DFT results

With r2SCAN, we obtain for CoAl4 (#139) a bulk elastic modulus of 116 GPa.